First-principles data

| Crystal | Space group | Case | Theory | Result | observed |
|---|---|---|---|---|---|
| K2BeS2 | Ibam | - | AFQMC on cohesion (against r2SCAN) | AFQMC correction to the cohesive energy 0.00 eV atom⁻¹ | - |
| HgMnTeO6 | P312 | - | r2SCAN+U | formation energy from the elements -1.3 eV atom⁻¹ | - |
| GdSb2O4Br | P21/c | - | r2SCAN+rVV10 | computed Eg^dir 2.74 eV | - |
| 4H-plumbous iodide | - | - | optB86b-vdW | D_calc 6.04 g cm⁻³; formation energy with respect to competing phases -630 meV per atom | PbI2 (P-3m1): density = 6.16 g/cm³ (specific gravity) |
| BeMnCl4 | I-4 | double counting: following, kelvin: 600 | PBEsol+DMFT at 600 K | DMFT lasting moment m averaged over the Mn sites 4.9 μB | - |
| KHI2 | I4/mcm | - | HSE06 | computed Eg^dir 4.83 eV | - |
| Ni3Sn-type cerium trialuminide | - | - | PBE | computed energy gap 0.0 eV | band gap = 0 eV (a metal, no gap) |
| ordered Zr0.5Ti2.5BeN | Amm2 | - | r2SCAN | formation energy from the elements -0.9 eV atom⁻¹ | - |
| sodium hexafluorophosphate | R3 | - | HSE06 | computed Eg^dir 10.14 eV | - |
| ordered Cs0.5Na0.5LuO2 | R-3m | - | HSE06 | computed Eg^dir 4.39 eV; D_calc 7.67 g cm⁻³; formation energy with respect to competing phases 18 meV per atom | - |
| CaBiO2Cl | I4mm | - | r2SCAN | D_calc 5.63 g cm⁻³; formation energy with respect to competing phases 29 meV per atom; cohesive energy 4.48 eV atom⁻¹ | - |
| Y4RhSi | P4/mcc | - | r2SCAN | net magnetic moment μ 0.3 μB per atom | - |
| red bronze KMo3O9 | C2/m | - | r2SCAN+rVV10 | D_calc 4.55 g cm⁻³; formation energy with respect to competing phases 11 meV per atom; cohesive energy 5.62 eV atom⁻¹ | - |
| La2MnO2Cl4 | P-4m2 | - | r2SCAN+rVV10 | formation energy from the elements -2.9 eV atom⁻¹ | - |
| Na5TlS4 | Pmn21 | - | r2SCAN | net magnetic moment μ 0.0 μB per atom | - |
| perovskite calcium hafnium oxide | - | - | HSE06 | computed energy gap 6.2 eV | - |